Computed values

When Tl2HgGeS4 (I-42m, no. 121) is calculated with HSE06+D3, the net magnetic moment is 0.0 μB/atom. We ran r2SCAN+U on CsMnCl4 (P4/mbm) and found that its formation energy is -1.6 eV/atom. When hexagonal gadolinium chloride is calculated with r2SCAN, the shear modulus is 20 GPa and the Young's modulus is 51 GPa. When Na2TaNbO6 (R3, no. 146) is calculated with r2SCAN, the net magnetic moment is 0.0 μB/atom. When zirconium nitride bromide (ZrNBr) (Pmmn, no. 59) is calculated with optB86b-vdW, the formation energy is -1.7 eV/atom. We ran r2SCAN on lithium magnesium germanate (Li2MgGeO4) (I-4m2, no. 119) and found that its bulk modulus is 132 GPa. When U5CN3 (P3m1, no. 156) is calculated with r2SCAN, the density is 15.08 g/cm³, the cohesive energy is 6.54 eV/atom and the states at Fermi level is 0.95 per eV per atom. We ran PBE on Na3AuP2 (P-1) and found that its theoretical band gap is 0.0 eV.